DFT results

Calculations on Pt on S's site in free-standing monolayer 1T-HfS2 with r²SCAN+rVV10 yield a stable defect charge q (E_F = midgap) of 0.00 e.
Calculations on manganese on the boron site in freestanding monolayer h-BN with HSE06 yield a stable defect charge q (E_F = midgap) of 0.00 e, a highest thermodynamically stable charge state of 1 e and a smallest stable q (signed) of -1 e.
With dielectric-dependent range-separated hybrid r²SCAN, we obtain for Lu_W in free-standing monolayer 2H-WS₂ (remark: a further charge may be stable) a stable defect charge q (E_F = midgap) of -1 e, a highest thermodynamically stable charge state of 1 e and a smallest stable q (signed) of -2 e.
With HSE06, we obtain for NO at the S site of a free-standing CdI2-type (1T) SnS₂ monolayer (remark: a further charge may be stable) a stable defect charge q (E_F = midgap) of 0.00 e, a highest thermodynamically stable charge state of 1 e and a smallest stable q (signed) of -1 e.
With dielectric-dependent range-separated hybrid r²SCAN, we obtain for Si_S in free-standing monolayer GaS a stable defect charge q (E_F = midgap) of 0.00 e, a highest thermodynamically stable charge state of 1 e and a smallest stable q (signed) of -2 e.
Calculations on Cl on S's site beside Cl on S's site in the same plane in free-standing monolayer 2H-MoS2 with rev-vdW-DF2 yield a stable defect charge q (E_F = midgap) of 1 e.
With r²SCAN+rVV10, we obtain for Pb_Te in free-standing monolayer 2H-MoTe₂ a stable defect charge q (E_F = midgap) of 0.00 e.
With dielectric-dependent range-separated hybrid r²SCAN, we obtain for Al_Ge in a puckered GeS single layer without substrate a stable defect charge q (E_F = midgap) of 0.00 e, a highest thermodynamically stable charge state of 1 e and a smallest stable q (signed) of -1 e.
With r²SCAN+rVV10, we obtain for C on Se's site beside a vacancy of Se in the same plane in free-standing monolayer 2H-MoSe2 a stable defect charge q (E_F = midgap) of 0.00 e.
Calculations on an adatom of Sb on free-standing monolayer GaSe with r²SCAN+rVV10 yield a stable defect charge q (E_F = midgap) of 0.00 e.
Calculations on S_Te in free-standing monolayer 2H-WTe₂ with dielectric-dependent range-separated hybrid r²SCAN yield a stable defect charge q (E_F = midgap) of 0.00 e and a unique stable charge state of 0.00 e.
With r²SCAN+rVV10, we obtain for a Ni_PtV_Se defect pair in a free-standing 1T-PtSe₂ monolayer a stable defect charge q (E_F = midgap) of 0.00 e.